We ran r²SCAN+rVV10 on a Cl atom (bonded to 3 Ru of the surface) of the adsorbed product of the step MoO2Cl2 → MoO2Cl* + Cl* on bare Ru(0001) surface (adsorption density 0.99 nm⁻²) (remark: the product may have lower forms) and found that its d_min(Cl_ads–Ru_surf) is 2.45 angstrom, its length of the longest bond from chlorine to surface ruthenium is 2.48 angstrom and its height z (z = 0 at the top heavy atom of the adsorbate-free surface) is 1.9 angstrom.
We ran r²SCAN+rVV10 on a Cl atom (bonded to 2 Ru and Al of the surface; one of 3 alike) of reacted GeCl4 (split into ClGe (on Ru) and 3 × Cl (on Al and Ru)) on bare RuAl(110) (coverage 1.00 per nm²) (remark: other products may be lower) and found that its d_min(Cl_ads–Ru_surf) is 2.42 angstrom, its length of the longest bond from chlorine to surface ruthenium is 2.50 angstrom, its adsorbate–substrate bond distance d(Cl–Al) is 2.44 angstrom and its height z (z = 0 at the top heavy atom of the adsorbate-free surface) is 1.9 angstrom.